Calculated properties

Task: estimate the r²SCAN+rVV10 result for C₈H₁₃CdCl₂N₅O₄ in P1̄, no. 2.
Answer: bulk modulus 22 GPa

Q: What does r²SCAN give for tetragonal MoNd₂O₆ in I4₁/acd, no. 142?
A: The distance to the next valence band is 0.00 eV.

Q: What does r²SCAN give for Zr₃P in Pnma, no. 62?
A: The absorption of a small sphere in water (400 to 700 nm) is 14 μm²/μm³ and the absorption of a small sphere in water (700 to 1350 nm) is 4.5 μm²/μm³.

Q: What does HSE give for Pb₂C₂O₄Br₂ in C2/m, no. 12?
A: The calculated band gap is 3.80 eV.

Task: estimate the r²SCAN result for Ir2VTe6 in C2/m.
Answer: net magnetic moment 0.00 μB per atom

Task: estimate the r²SCAN result for TiScSi₂ in Amm2, no. 38.
Answer: bulk modulus 126 GPa

Task: estimate the r²SCAN+U result for Ta₂CuO₆ in C2/m, no. 12.
Answer: mean Bader charge (Cu) 1.33 e, mean Bader charge (Ta) 2.96 e and mean Bader charge (O) -1.21 e

Q: What does r²SCAN+U shifted to the HSE06 gap give for ZnCoO3 in P-1?
A: The calculated onset above band gap is 0.04 eV, the onset of direct absorption at 10 per μm is 2.75 eV, the direct absorption at 589 nm is 0.00 per μm and the efficiency of an ideal solar cell 0.5 μm thick by direct absorption is 13.1 %.

Q: What does r²SCAN give for Ca2CoReO6 in P21/c?
A: The mean spins with what they induce (Co) is 2.82 μB and the mean spins with what they induce (Re) is 0.82 μB.

Q: What does r²SCAN give for SnZn₂La₈ in C2/m, no. 12?
A: The shear modulus is 15.1 GPa, the Young's modulus is 39.9 GPa, the Poisson ratio is 0.33, the density is 6.51 g/cm³, the hydrostatic bulk modulus is 37.7 GPa and the universal anisotropy index is 0.72.

Task: estimate the r²SCAN+rVV10 shifted to the HSE06 gap result for PbTl₃Cs₃Cl₈ in R3̄m, no. 166.
Answer: onset of direct absorption at 1 per μm 4.75 eV, calculated onset above band gap 0.34 eV, onset of direct absorption at 10 per μm 5.25 eV, direct absorption at 589 nm 0.00 per μm and efficiency of an ideal solar cell 0.5 μm thick by direct absorption 0.0 %

Task: estimate the r²SCAN result for Zn₅Cu₃La₂ in Ibam, no. 72.
Answer: formation energy -0.28 eV per atom